{"formula": "B2 SrCd", "case": "N_i (q = 0), 32-atom supercell, Sr-rich conditions", "xc": "PBE+D3(BJ)", "remark": "doubtful: it includes the strain energy of another functional's geometry", "E_f [eV]": -0.4}
{"formula": "Zn2HfSnO6", "sg": "R3", "case": "neutral Hf vacancy, 40-atom cell, from the pure elements", "xc": "GGA-PBE", "E_f [eV]": 15.5}
{"formula": "trigonal InGaN2", "sg": "P3m1", "case": "V_Ga (q = 0) (site 3 of 3), 36-atom host supercell, chemical potentials taken from the elemental phases", "xc": "GGA-PBE", "remark": "doubtful", "E_f [eV]": 6.5}
{"formula": "hexagonal InCuGa2O4", "sg": "P-6m2", "case": "Cu_Ga (q = 0), 32-atom host supercell, chemical potentials taken from the elemental phases", "xc": "GGA-PBEsol", "E_f [eV]": 3.6}
{"formula": "tetragonal BaMn2Sb2", "sg": "I4/mmm", "case": "H_i (q = 0), 25-atom host supercell, chemical potentials taken from the elemental phases", "xc": "r²SCAN+rVV10", "remark": "doubtful: it includes the strain energy of another functional's geometry", "E_f [eV]": 0.6}
{"formula": "tetragonal TaVN", "sg": "P4/nmm", "case": "neutral antisite vanadium on the Ta sublattice, 24-atom host supercell, chemical potentials taken from the elemental phases", "xc": "GGA-PBEsol", "E_f [eV]": 0.4}
{"formula": "Mg", "sg": "Fm-3m", "case": "neutral Mg interstitial, 27-atom cell, from the pure elements", "xc": "RPBE", "E_f [eV]": 2.3}
{"formula": "hexagonal CsInO2", "sg": "P6_3/mmc", "case": "In_i (q = 0), 32-atom host supercell, chemical potentials taken from the elemental phases", "xc": "GGA-PBEsol", "E_f [eV]": 6.2}
{"formula": "monoclinic InTaO4", "case": "V_In (q = 0), 24-atom host supercell, chemical potentials taken from the elemental phases", "xc": "r²SCAN", "remark": "doubtful: it includes the strain energy of another functional's geometry", "E_f [eV]": 10.3}
{"formula": "monoclinic TaNbAl6", "sg": "C2/m", "case": "V_Al (q = 0) (next to 8 Al, 3 Nb and 1 Ta), 24-atom host supercell, chemical potentials taken from the elemental phases", "xc": "GGA-PBE", "remark": "doubtful: it includes the strain energy of another functional's geometry", "E_f [eV]": 2.6}
{"formula": "C15 HfW2", "sg": "Fd-3m", "case": "V_W (q = 0), 24-atom supercell, W-rich conditions", "xc": "GGA-PBEsol", "E_f [eV]": 4.1}
{"formula": "trigonal BaSr2O3", "sg": "P-3m1", "case": "V_O (q = 0) (next to 6 Sr), 24-atom host supercell, chemical potentials taken from the elemental phases", "xc": "GGA-PBEsol", "E_f [eV]": 6.3}
{"formula": "orthorhombic LiGe2N3", "sg": "Cmc2_1", "case": "V_Ge (q = 0), 36-atom host supercell, chemical potentials taken from the elemental phases", "xc": "GGA-PBEsol", "E_f [eV]": 9.0}
{"formula": "beta-Si3N4", "case": "V_N (q = 0) (site 1 of 2), 42-atom supercell, Si-rich conditions", "xc": "PET-OMat-S+D3(BJ) (machine-learned potential)", "E_f [eV]": 2.6}
{"formula": "orthorhombic Nb2MoN3", "sg": "Cmcm", "case": "V_Nb (q = 0), 36-atom host supercell, chemical potentials taken from the elemental phases", "xc": "r²SCAN", "E_f [eV]": 0.6}
{"formula": "rhombohedral BaSrTi2O6", "sg": "R3m", "case": "V_O (q = 0) (5-fold site), 40-atom host supercell, chemical potentials taken from the elemental phases", "xc": "r²SCAN", "E_f [eV]": 5.8}
{"formula": "ε-HfH2", "case": "H_i (q = 0), 48-atom supercell, H-rich conditions", "xc": "rSCAN", "remark": "doubtful: it includes the strain energy of another functional's geometry", "E_f [eV]": 0.6}
{"formula": "MoCrC2", "sg": "P63/mmc", "case": "neutral Mo-on-Cr antisite, 32-atom cell, from the pure elements", "xc": "r²SCAN+rVV10", "remark": "doubtful: it includes the strain energy of another functional's geometry", "E_f [eV]": -0.2}
{"formula": "monoclinic Si4N4SeO", "sg": "Cm", "case": "N_i (q = 0), 30-atom host supercell, chemical potentials taken from the elemental phases", "xc": "GGA-PBEsol", "E_f [eV]": 3.9}
{"formula": "rhombohedral Sb2STe2", "sg": "R3m", "case": "V_Sb (q = 0) (3-fold site), 35-atom host supercell, chemical potentials taken from the elemental phases", "xc": "GGA-PBE", "remark": "doubtful: it includes the strain energy of another functional's geometry", "E_f [eV]": 1.2}
{"formula": "2H-BaCoO3", "case": "V_Co (q = 0), 30-atom host supercell, chemical potentials taken from the elemental phases", "xc": "r²SCAN", "E_f [eV]": 5.5}
{"formula": "monoclinic SiGe", "sg": "Cm", "case": "V_Ge (q = 0) (site 2 of 3), 32-atom supercell, Ge-rich conditions", "xc": "MACE-MPA-0 (machine-learned potential)", "E_f [eV]": 2.2}
{"formula": "hexagonal W2AlN", "sg": "P6_3/mmc", "case": "V_Al (q = 0), 32-atom host supercell, chemical potentials taken from the elemental phases", "xc": "SevenNet-l3i5 (machine-learned potential)", "E_f [eV]": 2.5}
{"formula": "MoWS2Te2", "sg": "P-6m2", "case": "neutral H interstitial, under -0.75% of biaxial strain in the (0001) plane (on the ordered crystal's own axes), 24-atom cell, from the pure elements", "xc": "MACE-MPA-0+D3(BJ) (machine-learned potential)", "E_f [eV]": 0.1}